DFT results

Within DD-RSH-CAM, interstitial W in 3R-molybdenum disulfide (R3m, no. 160) (remark: a lower state may be missing; spin-orbit coupling matters here, and is left out; less sure for a partly filled d or f shell; this method missed its lab check) is found to have a trap level Et − Ev (+2/+1) of 0.58 eV, a trap depth Ec − Et (+2/+1) of 0.80 eV, a trap level Et − Ev (+1/0) of 1.00 eV and a trap depth Ec − Et (+1/0) of 0.38 eV.

Within DD-r²SCAN, N on Si's site next to a vacancy of Si in diamond cubic Si (Fd-3m) (in its lowest form at each charge) is found to have a trap level Et − Ev (+1/0) of 0.17 eV, a ∂(ε(+1/0) − E_VBM)/∂P of -31 meV/GPa and a ∂(E_CBM − ε(+1/0))/∂P of 14 meV/GPa.

Te-site Br in free-standing GaTe single layer was studied in HSE (remark: such values missed their lab check), where its trap level Et − Ev (+1/0) equals 1.48 eV, its trap depth Ec − Et (+1/0) equals 0.69 eV, its (+1/0) transition level referenced to vacuum equals -4.25 eV, its trap level Et − Ev (0/−1) equals 1.76 eV, its trap depth Ec − Et (0/−1) equals 0.42 eV and its (0/-1) transition level referenced to vacuum equals -3.97 eV.

A Cr substitutional on B in cubic boron nitride (in its lowest form at each charge) was studied in DD-r²SCAN (remark: not checked against measurements), where its trap level Et − Ev (0/−1) equals 4.78 eV, its ∂(ε(0/-1) − E_VBM)/∂P equals 9 meV/GPa and its ∂(E_CBM − ε(0/-1))/∂P equals -6 meV/GPa.

A Sn substitutional on Hf in baddeleyite-type hafnium oxide (in its lowest form at each charge) was studied in HSE (remark: not checked against measurements), where its trap level Et − Ev (0/−2) equals 4.54 eV, its ∂(ε(0/-2) − E_VBM)/∂P equals 47 meV/GPa and its ∂(E_CBM − ε(0/-2))/∂P equals -46 meV/GPa.

Within HISS, the complex formed by the O vacancy and an Al substitutional on Ga in IGZO (P2/m, no. 10) (with its cations ordered, on the O site with 1 Ga + 3 In neighbours at a mean 2.15 Å, net spin 0 μB at charge +2 and 1 μB at charge +1) (remark: one charge is never the lowest (negative U); the pair isn't bound at some charges; this method missed its lab check) is found to have a trap level Et − Ev (+2/+1) of 3.61 eV and a trap depth Ec − Et (+2/+1) of 0.44 eV.

Within r²SCAN with HSE06 band edges + a polaron self-interaction correction, a Mg substitutional on Zr in zirconium silicate (I4_1/amd, no. 141) (remark: a charge may not be stable; the host's gap may be too narrow; the carriers probably lie mostly on the host's atoms) is found to have a trap level Et − Ev (−1/−2) of 1.47 eV and a trap depth Ec − Et (−1/−2) of 4.98 eV.

Within r²SCAN+rVV10 with HSE06 band edges + a polaron self-interaction correction, interstitial N in gallium antimonide-I (remark: an unsure finite-size correction; a lower state may be missing; spin-orbit coupling matters here, and is left out; may be too deep) is found to have a trap level Et − Ev (0/−1) of 0.35 eV and a trap depth Ec − Et (0/−1) of 0.53 eV.

Within dielectric-dependent range-separated hybrid r²SCAN, Mo adatom on a freestanding 2H-WS2 monolayer (remark: the same atoms are lower as another defect; such values missed their lab check) is found to have a trap level Et − Ev (+1/0) of 1.60 eV, a trap depth Ec − Et (+1/0) of 1.32 eV and a (+1/0) transition level referenced to vacuum of -4.83 eV.

Ir on Zr's site in ZrO2 (Pca21) was studied in DD-RSH-CAM (remark: spin-orbit coupling matters here, and is left out; less sure for a partly filled d or f shell), where its trap level Et − Ev (−1/−3) equals 4.55 eV and its trap depth Ec − Et (−1/−3) equals 1.91 eV.

Interstitial C in β-Si3N4 (P63/m) (net spin 1 μB at charge +3 and 0 μB at charge +2, in a metastable form at charge +2) was studied in DD-r²SCAN, where its trap level Et − Ev (+3/+2) equals 1.19 eV and its trap depth Ec − Et (+3/+2) equals 5.76 eV.

Within DD-RSH-CAM + a hydrogenic model with r²SCAN's band mass, a Sb substitutional on Si in zinc-blende Ge0.5Si0.5 (remark: this method missed its lab check) is found to have a trap level Et − Ev (+1/0) of 0.99 eV and a trap depth Ec − Et (+1/0) of 0.02 eV.

Within r²SCAN+rVV10 + spin-orbit coupling, hafnium vacancy in free-standing single-layer 1T-HfSe2 (remark: such values missed their lab check) is found to have a trap level Et − Ev (0/−2) of 0.52 eV, a trap depth Ec − Et (0/−2) of 0.27 eV and a (0/-2) transition level referenced to vacuum of -5.20 eV.

Experiment gives GaAs (F-43m) a defect level above the valence band of 0.4 eV (for Cr, donor, substitutional, absorption photoionization). A Cr substitutional on Ga in zinc-blende gallium arsenide (F-43m, no. 216) (net spin 2 μB at charge +1 and 3 μB at charge 0) was studied in HSE (remark: may be a broken-symmetry spin state), where its trap level Et − Ev (+1/0) equals 0.06 eV and its trap depth Ec − Et (+1/0) equals 1.29 eV.

Within DD-r²SCAN, a Cd substitutional on Si in 4H-silicon carbide (in its lowest form at each charge) (remark: its two charges lie on unlike sites or axes; not checked against measurements) is found to have a trap level Et − Ev (−1/−2) of 1.64 eV, a ∂(ε(-1/-2) − E_VBM)/∂P of 6 meV/GPa and a ∂(E_CBM − ε(-1/-2))/∂P of -3 meV/GPa.

Within DD-RSH-CAM, a Pt substitutional on Ti in anatase titanium dioxide (remark: not converged with the cell's size; spin-orbit coupling matters here, and is left out; less sure for a partly filled d or f shell; a charge may not be stable; the carriers may be the host's own) is found to have a trap level Et − Ev (+4/+3) of 1.32 eV and a trap depth Ec − Et (+4/+3) of 3.34 eV.

The complex formed by a N substitutional on O and a C substitutional on O in ordered Hf0.5Zr0.5O2 (Pc, no. 7) (an ordered alloy, in its lowest form at each charge) was studied in HSE (remark: not checked against measurements), where its trap level Et − Ev (+1/0) equals 3.60 eV, its ∂(ε(+1/0) − E_VBM)/∂P equals -15 meV/GPa and its ∂(E_CBM − ε(+1/0))/∂P equals 26 meV/GPa.

Be on Al's site next to a vacancy of Al in wurtzite AlN (P63mc) (net spin 0 μB at charge -2 and 1 μB at charge -3) was studied in HSE (remark: the spin is unsure; may be a broken-symmetry spin state; the pair isn't bound at some charges), where its trap level Et − Ev (−2/−3) equals 2.82 eV and its trap depth Ec − Et (−2/−3) equals 2.78 eV.

An Al substitutional on Ta in ferroelectric lithium tantalate (R3c, no. 161) was studied in HSE (remark: the host's gap is unsure), where its trap level Et − Ev (+4/+3) equals 0.39 eV and its trap depth Ec − Et (+4/+3) equals 5.09 eV.

Si on Li's site in ferroelectric LiNbO3 (R3c) was studied in DD-RSH-CAM, where its trap level Et − Ev (+3/+1) equals 5.08 eV and its trap depth Ec − Et (+3/+1) equals 1.22 eV.

O on S's site in free-standing monolayer 1T-ZrS2 was studied in HSE (remark: the defect holds the carrier little better than the perfect sheet does; such values missed their lab check), where its trap level Et − Ev (+2/0) equals -0.13 eV, its trap depth Ec − Et (+2/0) equals 2.19 eV and its (+2/0) transition level referenced to vacuum equals -7.24 eV.

Within dielectric-dependent range-separated hybrid r²SCAN, interstitial titanium within the layer of free-standing single-layer 2H-WSe2 (remark: the same atoms are lower as another defect; such values missed their lab check) is found to have a trap level Et − Ev (−1/−2) of 2.78 eV, a trap depth Ec − Et (−1/−2) of -0.20 eV and a (-1/-2) transition level referenced to vacuum of -2.99 eV.

Within r²SCAN, La interstitial in a-SiO2 (mean over cells' lowest sites) (remark: not checked against measurements; a learned potential made the glass) is found to have a trap level Et − Ev (+3/+1) of 2.48 eV and a trap level Et − Ev (+1/0) of 4.77 eV.

an adatom of Se on free-standing monolayer GeSe (puckered) was studied in HSE (remark: depends on the cell's size; such values missed their lab check), where its trap level Et − Ev (+1/0) equals -0.22 eV, its trap depth Ec − Et (+1/0) equals 2.13 eV and its (+1/0) transition level referenced to vacuum equals -5.34 eV.